{"formula": "the aqueous cleavage of the Ga-O bond of [Ga(OH)3-OSi(OH)3]⁻ (a cluster model of a silicate of Ga) by F⁻", "case": "3 further explicit waters, etchant at 1 mol/L, a path on which the metal first binds the new group", "xc": "LC-ωPBE-D3(BJ)/SMD//B3LYP-D4", "remark": "this method missed its lab check; continuum solvation is poor at so high a charge; the metal has fewer neighbors than in many solids, so may react far more easily than its film; the metal may hold too few waters; ωB97M-V's barriers on metals are below measured ones; forms with a further bridge, which can be much lower, were left out", "free energy of activation ΔG_act (25 °C, max. rise from reactants or any prior minimum) [kJ/mol]": 67.6, "log10 of the Eyring rate constant per bond (s⁻¹) at 25 °C and 1 M etchant": 1.0}
{"formula": "aqueous cleavage of the Si-O bond of Si(OH)3-OPO(OH)2 (a cluster model of phosphosilicate glass) by water (helped by H3PO4)", "case": "3 added explicit waters, c(etchant) = 1 mol/L, associative path instead of the lowest path located", "xc": "r2SCAN-D4/SMD//B3LYP-D4", "remark": "this method missed its lab check", "free energy of activation ΔG_act (25 °C, max. rise from reactants or any prior minimum) [kJ/mol]": 73.6}
{"formula": "aqueous cleavage of the Si-Si bond of SiH-Si at a corner of a ten-atom cage cut from silicon and capped with H, as on a (111) face (a cluster model of silicon) by HF", "case": "microsolvated by 3 extra waters, 1 mol/L etchant, associative route", "xc": "ωB97M-V/C-PCM//B3LYP-D4", "remark": "this method missed its lab check", "free energy of activation ΔG_act (25 °C, max. rise from reactants or any prior minimum) [kJ/mol]": 138.3, "log10 of the Eyring rate constant per bond (s⁻¹) at 25 °C and 1 M etchant": -11.4}
{"formula": "the aqueous cleavage of the Si-O bond of Si(CH3)(OH)2-OSi(OH)3 (a cluster model of a low-k organosilicate) by HF with H3O⁺", "case": "3 further explicit waters, etchant at 1 mol/L, its parts already together, an alternative to the lowest path found, associative path", "xc": "r2SCAN-D4/SMD//B3LYP-D4", "remark": "this method missed its lab check", "free energy of activation ΔG_act (25 °C, max. rise from reactants or any prior minimum) [kJ/mol]": 60.0}
{"formula": "Si–N bond-breaking reaction between NH2O⁻ and a cluster mimicking silicon nitride (Si(OH)3-N(SiH3)2) under aqueous conditions", "case": "microsolvated by 3 extra waters, 1 mol/L etchant, associative route", "xc": "ωB97M-V/SMD//B3LYP-D4", "remark": "this method missed its lab check; ωB97M-V's Si-N barriers are far below those from measured etch rates", "free energy of activation ΔG_act (25 °C, max. rise from reactants or any prior minimum) [kJ/mol]": 70.7, "log10 of the Eyring rate constant per bond (s⁻¹) at 25 °C and 1 M etchant": 0.4, "log10 of the bimolecular Eyring rate constant per bond (L mol⁻¹ s⁻¹, 25 °C, dilute limit)": 5.6}
{"formula": "aqueous cleavage of the Si-O bond of Si(OH)2F-OSiH3 (a cluster model of SiO2) by water (helped by NH4⁺)", "case": "microsolvated by 3 extra waters, 1 mol/L etchant, associative route", "xc": "PBE0-D3(BJ)/SMD//B3LYP-D4", "remark": "this method missed its lab check", "free energy of activation ΔG_act (25 °C, max. rise from reactants or any prior minimum) [kJ/mol]": 60.0, "log10 of the Eyring rate constant per bond (s⁻¹) at 25 °C and 1 M etchant": 2.3}
{"formula": "aqueous-phase oxidation of Si(SiH3)2(OH)-GeH3 (a cluster representing SiGe) at the Si-Ge bond by the HO2⁻ ion", "case": "extra explicit H2O: 3, etchant: 1 mol/L, reaction type: multistep oxidation", "xc": "ωB97M-V/SMD//B3LYP-D4", "remark": "this method missed its lab check; ωB97M-V's barriers for Ge and SiGe are far above those from measured etch rates", "free energy of activation ΔG_act (25 °C, max. rise from reactants or any prior minimum) [kJ/mol]": 22.6, "log10 of the Eyring rate constant per bond (s⁻¹) at 25 °C and 1 M etchant": 8.8}
{"formula": "Ge–Ge scission by F⁻ in aqueous media (germanium modeled as the GeH(GeH3)(OH)–GeH3 cluster)", "case": "3 additional explicit water molecules, 1 M etchant, direct pathway without adduct formation", "xc": "PBE0-D3(BJ)/SMD//B3LYP-D4", "remark": "this method missed its lab check; ωB97M-V's barriers for Ge and SiGe are far above those from measured etch rates", "free energy of activation ΔG_act (25 °C, max. rise from reactants or any prior minimum) [kJ/mol]": 124.6, "log10 of the Eyring rate constant per bond (s⁻¹) at 25 °C and 1 M etchant": -9.0}
{"formula": "Ge–Ge bond rupture on HF2⁻ attack in aqueous medium (germanium represented by the cluster GeF3–GeH3)", "case": "3 added explicit waters, c(etchant) = 1 mol/L, associative path instead of the lowest path located", "xc": "ωB97M-V/SMD//B3LYP-D4", "remark": "this method missed its lab check; rough, as a constrained structure stands in for a saddle; ωB97M-V's barriers for Ge and SiGe are far above those from measured etch rates", "free energy of activation ΔG_act (25 °C, max. rise from reactants or any prior minimum) [kJ/mol]": 140.4}
{"formula": "aqueous cleavage of the Si-O bond of Si(OH)2-O in the ring Si(OH)2O(Si(OH)2O) (a cluster model of strained SiO2) by HF", "case": "microsolvated by 3 extra waters, 1 mol/L etchant, associative route", "xc": "r2SCAN-D4/SMD//B3LYP-D4", "remark": "this method missed its lab check", "free energy of activation ΔG_act (25 °C, max. rise from reactants or any prior minimum) [kJ/mol]": 18.0, "log10 of the Eyring rate constant per bond (s⁻¹) at 25 °C and 1 M etchant": 9.6}
{"formula": "breaking of the Ga-As bond in a cluster model of GaAs, Ga(OH)2(H2O)-AsH2, on reaction with HCl in the aqueous phase", "case": "explicit solvation by 3 extra waters, 1 molar etchant in preassociated form, direct channel, not via an adduct", "xc": "ωB97M-V/SMD//B3LYP-D4", "remark": "this method missed its lab check; a lower path may exist; the metal has fewer neighbors than in many solids, so may react far more easily than its film; the metal may hold too few waters; ωB97M-V's barriers on metals are below measured ones", "maximum Gibbs energy rise from the reactants or any on- or off-path minimum to a later transition state at 25 °C [kJ/mol]": 90.6, "log10 k (Eyring, per bond, k in s⁻¹, 25 °C, 1 M preassociated etchant)": -3.1}
{"formula": "aqueous cleavage of the Ga-O bond of Ga(OH)2(H2O)-OGa(OH)2(H2O) (a cluster model of Ga2O3) by oxalic acid", "case": "extra explicit waters: 3, etchant: 1 M, path: new group binds to the metal first", "xc": "ωB97M-V/SMD//B3LYP-D4", "remark": "this method missed its lab check; the metal has fewer neighbors than in many solids, so may react far more easily than its film; the metal may hold too few waters; ωB97M-V's barriers on metals are below measured ones; forms with a further bridge, which can be much lower, were left out", "free energy of activation ΔG_act (25 °C, max. rise from reactants or any prior minimum) [kJ/mol]": 60.6, "log10 of the Eyring rate constant per bond (s⁻¹) at 25 °C and 1 M etchant": 2.2}